Calculated properties

compound  space group  system  method  remark  result
sapphire (Al2O3)  -  Zr at the Al position complexed with La at the Al position, charge 0, spin 1/2, about C3 symmetry, nucleus: O with 3 Al at 1.83 to 1.98 Å and 1 Zr at 2.08 Å, 2.08 Å from the atom with the most spin, mean of 3 alike  r²SCAN on HSE06 geometries  in a test radical the isotropic part was over 25% off the all-electron value  isotropic ¹⁷O hyperfine coupling a -1.94 MHz; axial ¹⁷O hyperfine coupling b (A∥ = a + 2b) -2.64 MHz
H interstitial in amorphous In-Ga-Zn-O (In:Ga:Zn = 1:1:4)  -  156-atom sample no. 4  HISS + transition-state theory with r²SCAN prefactors  a learned potential made the glass; the activation energy is too high, to judge by measurements  activation energy of the defect's diffusivity (charge +1, 100 to 400 °C) 1.09 eV; log10 of the diffusivity's Arrhenius prefactor in cm²/s (charge +1, 100 to 400 °C) -1.7
bare Rh(111)  -  ordered monolayer of the alkyne C14H26 (R-C≡CH → RCC* + ½ H2, R = dodecyl), 4.6 molecules per nm², 2 per cell  rev-vdW-DF2  this kind of calculation missed its lab check; such tilts were far too large  mean tilt of the tails from the surface normal 36.5 degrees
surface reaction Al(CH3)2Cl* → Al(CH3)2* + Cl* over NiAl(110) (Al/Ni termination) at an iPr-amd coverage of 1.2 per nm²  -  1.64 nm² cell, iPr-amd: N,N'-diisopropylacetamidinate  r²SCAN+rVV10//rev-vdW-DF2  the same calculation in rev-vdW-DF2 missed its lab check on clean surfaces' barriers  activation barrier from the adsorbed reactant 0.36 eV; energy of the transition state relative to the gas-phase reactant -0.83 eV
hydroxyl-covered wurtzite-type ZnO(0001) bearing 5.6 bridge-bonded OH groups per square nanometer  -  O atom (bonded to 2 H, and to Zn of the surface; donating 2 H bonds to O) of intact adsorbed H2O, coverage 0.92 per nm²  r²SCAN ΔSCF on r²SCAN+rVV10 geometries  not checked against measurements; the slab has an unscreened polarization field; a bond of the surface opens  core-level O 1s binding-energy shift (relative to O bonded to 2 H in gaseous H2O) -4.50 eV; initial-state part of the O 1s shift (relative to O bonded to 2 H in gaseous H2O) -1.63 eV; final-state (screening) part of the O 1s shift (relative to O bonded to 2 H in gaseous H2O) -2.87 eV
4H-SiC  -  Ti at the Si position complexed with O at the C position, 4H polytype, charge +1, spin 1/2, on the hexagonal site of C and the quasi-cubic site of Si, about Cs symmetry  HSE  -  net spin on all the C atoms 0.03 electrons; net spin on all the O atoms 0.04 electrons; net spin on all the Si atoms 0.08 electrons; net spin on all the Ti atoms 0.86 electrons
SiH4* + F* → SiH3* + HF* over Ir(211) at an F precoverage of 12.8 per nm²  -  1.09 nm² cell  rev-vdW-DF2  the layer rearranges into a higher form than its reference, and a lower one may exist  Si-H distance in the transition state (breaking bond) 2.01 Å; H-F distance in the transition state (forming bond) 1.35 Å; magnitude of the transition state's imaginary frequency (rigid slab) 865 cm-1; net Bader charge on the adsorbate in the transition state 1.05 e; zero-point correction to the forward barrier -0.13 eV
Ge-Ge bond oxidation of GeH(GeH3)(OH)-GeH3 (germanium cluster model) by H2O2 with F⁻ in aqueous solution  -  3 further explicit waters, etchant at 1 mol/L, its parts already together, an alternative to the lowest path found, multistep oxidation  PBE0-D3(BJ)/SMD//B3LYP-D4  this method missed its lab check; ωB97M-V's barriers for Ge and SiGe are far above those from measured etch rates  Gibbs energy barrier at 25 °C (largest rise from the reactants or any minimum reached first) 134.0 kJ/mol
indium zinc oxide (amorphous, 2 In per 1 Zn)  -  O atom (bonded to 4 In; 3.31 Å from the defect) at interstitial H (charge +1; as a hydroxyl; nearest metals Zn at 2.4 Å, In at 2.8 Å, In at 2.8 Å, In at 2.9 Å and In at 3.2 Å)  LAK on r²SCAN geometries  such values missed their lab check; a learned potential made the glass; the sign means little, as η is near 1  quadrupole coupling C_Q of ¹⁷O -1.73 MHz
Mo(NH3)P(PF3)2* dissociation to MoP(PF3)2* + NH3* on β-Mo2N(001) (Mo/N termination)  -  -  RPBE//rev-vdW-DF2  -  activation barrier from the adsorbed reactant 1.12 eV
a free-standing (010) film of 5 cation layers cut from antipolar orthorhombic (Pbca) HfO2  -  indexed on a 10.0 × 5.2 × 5.0 Å cell, bare  one-shot HSE06 on r²SCAN+rVV10 orbitals and geometries  not checked against measurements; it may have no barrier to the lower form; only metastable  surface energy (mean of both faces) 1.8 J/m2; energy relative to the bulk monoclinic (P21/c) phase 611.2 meV per cation
surface reaction CH2CH(ads) → C2H2(ads) + H(ads) on RhAl(110) (Al/Rh termination, Al precoverage 15.8 nm⁻²)  -  1.01 nm² cell  rev-vdW-DF2  not checked against measurements; the surface itself rearranges  reaction energy (each species adsorbed separately) 0.24 eV
aluminum and tungsten co-doped o-Hf0.5Zr0.5O2 (Pbcn), dopant contents 12.5% Al and 6.25% W of cation sites  -  stress-free, one quasi-random Hf13Zr13Al4W2O64 cell  r²SCAN+rVV10  not checked against measurements  shortest edge of the pseudocubic cell 4.890 Å; middle edge of the pseudocubic cell 5.119 Å; longest edge of the pseudocubic cell 5.593 Å
aqueous conversion of [Ti(C2H3O2)(H2O)5]²⁺ (pentagonal bipyramidal, doublet, ligand bound by 2 carboxyl O) to [Ti(C2H3O2)(H2O)5]²⁺ (octahedral, doublet, ligand bound by 1 carboxyl O)  -  ligand, in any protonation state: acetate  ωB97M-V/SMD//B3LYP-D4 with 12 explicit outer waters and a learned potential's vibrations  not checked against measurements; unsure by about 10 kJ/mol  standard Gibbs energy change at 25 °C 1.0 kJ/mol
wurtzite BeO  -  B at the Be position, net spin 0 μB at charge -1 and 1 μB at charge -2  HISS  it has rearranged away from the named sites; one charge is never the lowest (negative U); one vibration describes it poorly; from an extrapolated curve; such values missed their lab check  Huang Rhys factor (charge -2, from the geometry of charge -1) 75
individual Pt adatom at the Os(0001) B-step with triangular microfacets  -  -  transition-state theory on RPBE with r²SCAN+rVV10's prefactor  the same calculation in r2SCAN+rVV10 missed its lab check on barriers  rate per path of hopping along the step's foot (25 °C) 7.1 s⁻¹; rate per path of hopping along the step's foot (100 °C) 1200 s⁻¹; rate per path of hopping along the step's foot (250 °C) 400000 s⁻¹; rate per path of hopping along the step's foot (400 °C) 1e+07 s⁻¹
beta-Ga2O3  C2/m  Zr at the Ga position complexed with In at the Ga position, charge +1, on the Ga site with 6 O at 1.94 to 2.07 Å  r²SCAN  -  Bader charge of O (mean over 2 atoms 1.4 Å from the defect's centre) -1.34 e; Bader charge of O (mean over 2 atoms 2.5 Å from the defect's centre) -1.30 e; Bader charge of O (mean over 2 atoms 2.6 Å from the defect's centre) -1.31 e; Bader charge of Ga (one atom 2.7 Å from the defect's centre) 2.00 e; Bader charge of Ga (one atom 2.8 Å from the defect's centre) 2.00 e; Bader charge of O (mean over 2 atoms 3.3 Å from the defect's centre) -1.31 e
fluorine incorporated in place of oxygen in an amorphous oxide of In, Ga and Zn in the atomic ratio 3:1:1  -  at an O site originally bonded to In at 2.03 Å, In at 2.06 Å, In at 2.09 Å  HISS  a learned potential made the glass; not checked against measurements; one site in one model  Fermi level, counted upwards from the conduction band minimum, at which the ion takes two electrons and parts into a neutral O vacancy and a distant ion (charge +1) 0.44 eV
encounter complex for gas-phase conversion of Ni(C2H5)Cl and Zn(C2H5)2 into Ni(C2H5)2 and Zn(C2H5)Cl by ligand exchange  -  singlet  ωB97M-V//ωB97X-D3(BJ)  not checked against measurements  enthalpy at 298 K relative to the separated reactants -68.2 kJ/mol
Pt_Si–H complex near the Si(001)/SiO2 interface  -  3.6 Å into the Si from interface 1  r²SCAN  one site in one model; not checked against measurements  binding energy (positive if bound) relative to a free H atom (Fermi level at the CBM of Si) 2.50 eV
low-density a-InGaZnO4 (ρ = 4.75 g/cm³)  -  Ga atom (bonded to 4 O; 3.48 Å from the defect) at an O vacancy holding two H (charge 0; as two H on metals; the missing O was bonded to 2 In, 1 Ga and 1 Zn; nearest metals In at 2.0 Å, Ga at 2.3 Å, Zn at 2.6 Å, In at 2.6 Å and Zn at 3.5 Å)  r²SCAN  not checked against measurements; a learned potential made the glass; includes a lasting rearrangement of the glass; with the core hole its sign may differ  initial-state Ga 1s binding-energy shift (relative to its element's mean in the defect-free film) 0.35 eV; initial-state Ga 1s binding-energy shift (relative to the same atom without the defect) -0.06 eV
wurtzite GaN  P63mc  Be on Ga's site next to a vacancy of Ga, net spin 2 μB at charge +2 and 1 μB at charge +1  HISS  the same atoms are lower as another defect; this method missed its lab check  transition level above valence band (+2/+1) 1.05 eV; transition level below conduction band (+2/+1) 3.01 eV
tetragonal perovskite PbTiO3  -  Ag in an interstitial position  r²SCAN with HSE06 band edges  a further charge may be stable; a lower state may be missing  highest stable charge 3 e; lowest stable charge 0.00 e
tetragonal SrTiO3  I4/mcm  Cd at the Ti position, charge -1, spin 1/2, about C1 symmetry, nucleus: O with 2 Ti at 2.02 to 2.09 Å, 1 O at 2.24 Å and 2 Sr at 2.64 to 2.80 Å, with the most spin  HSE  this charge is never the stable one; some of the distortion may be the host's own  isotropic ¹⁷O hyperfine coupling a -57.9 MHz; axial ¹⁷O hyperfine coupling b (A∥ = a + 2b) -78.8 MHz; quadrupole coupling eQVzz/h of ¹⁷O -7.91 MHz; field-gradient asymmetry η 0.32; net spin on the atom (in its Voronoi cell) 0.499 electrons; net s spin on the atom (in its PAW sphere) 0.011 electrons
O vacancy near the interface of orthorhombic Hf0.5Zr0.5O2(100) on amorphous Al2O3  -  5.9 Å into the orthorhombic Hf0.5Zr0.5O2 from interface 1, at a site bonded to 1 Hf + 2 Zr  HSE  one site in one model; the defect moves or rebonds away from this site; this method missed its lab check; includes rebonding  mass-weighted displacement ΔQ between the charge states (+2/0) 13.8 amu^½ Å
an extra Pd atom in amorphous Si3N4  -  Fermi level at mid-gap  DD-PBE0 on r²SCAN geometries  not checked against measurements; a learned potential made the glass; the guest binds to a flaw of the glass in some cells  most stable charge state 0.00 e
amorphous Ga-Zn oxide (Ga:Zn = 5:1)  -  Zn atom (bonded to 5 O; 3.92 Å from the defect) at an O vacancy holding two H (charge 0; as two H on metals; the missing O was bonded to 3 Ga; nearest metals Ga at 1.9 Å, Ga at 2.1 Å, Ga at 2.6 Å, Ga at 3.0 Å and Ga at 3.4 Å)  r²SCAN  such values missed their lab check; a learned potential made the glass  quadrupole coupling C_Q of ⁶⁷Zn -10.9 MHz; field-gradient asymmetry η 0.25
amorphous In-Ga oxide (In:Ga = 1:5)  -  O atom (neighbours Ga at 1.90 Å (which has 4 O), Ga at 1.93 Å (4 O), Ga at 1.97 Å (4 O); 1.5 Å from the defect) at an O vacancy (charge +2; the missing O was bonded to 3 Ga; nearest metals Ga at 1.4 Å, Ga at 2.2 Å, Ga at 2.4 Å, Ga at 3.4 Å and Ga at 3.5 Å), 1 eV broadening, energy scale calibrated to ZnO's measured peak  r²SCAN with a full core hole  not checked against measurements; a learned potential made the glass; the structure isn't a minimum in HSE06; includes a lasting rearrangement of the glass  peak cross-section of the O K-edge absorption (1st of 3 peaks) 1.33 Mb; peak cross-section of the O K-edge absorption (2nd of 3 peaks) 0.90 Mb; peak cross-section of the O K-edge absorption (3rd of 3 peaks) 0.38 Mb
α-cristobalite SiO2(101) with a single-silanol density of 4.9 nm⁻²  -  band of the symmetric Al-C stretch of CH3 bonded to Al (one mode per cell) at the reacting site after the step Hf-O-H* + AlMe3 → Hf-O-AlMe2* + CH4 (earlier: HfCl4 binds at O-H and loses Cl as HCl, then H2O replaces the grafted group's Cl with OH, releasing HCl (three times)), 1.6 nm² cell  GGA-PBEsol  not checked against measurements; the product may have lower forms; rough, from few k-points  infrared intensity (per cell, summed over both in-plane directions) 27 km/mol
amorphous In-Ga-Zn oxide (In:Ga:Zn = 3:2:1)  -  Ga atom (bonded to 4 O; to 5 O without the defect; 3.38 Å from the defect) at an O vacancy holding one H (charge -1; as H on metal; the missing O was bonded to 1 In, 1 Ga and 1 Zn; nearest metals Zn at 1.9 Å, Ga at 1.9 Å, In at 2.2 Å, Ga at 3.2 Å and In at 3.7 Å)  r²SCAN  such values missed their lab check; a learned potential made the glass; metals trap two of the electrons, and in HSE06 such forms are almost never as stable as charge +1  quadrupole coupling C_Q of ⁷¹Ga 22.1 MHz; field-gradient asymmetry η 0.77
(CH3)3CNH2* decomposition to CH3C(CH2)(CH3)NH2* + H* over Mo(110) in the presence of coadsorbed ethylcyclopentadienyl (EtCp) at 2.3 nm⁻²  -  1.75 nm² cell  harmonic transition-state theory on RPBE//rev-vdW-DF2  may be too fast, as any rise to the separated fragments isn't counted; the reactant is unbound in this method, so this means little  log10 of the forward rate constant in s⁻¹ (200 °C) 1.4; log10 of the forward rate constant in s⁻¹ (300 °C) 3.3; log10 of the forward rate constant in s⁻¹ (400 °C) 4.7
2H-stacked WS2 (P63/mmc) in which nitrogen substitutes for 1% of the sulfur atoms (impurity density 3.7×10²⁰ cm⁻³)  -  bulk layered crystal, periodic array of neutral dopants, at the undoped r2SCAN+rVV10 lattice, no spin-orbit coupling  r²SCAN on r²SCAN+rVV10 geometries  not checked against measurements  energy of the conduction valley at 0.25 of the way from K to H relative to the band edge (undoped host) 0.169 eV; change on doping in the energy of the conduction valley at 0.25 of the way from K to H relative to the band edge -0.042 eV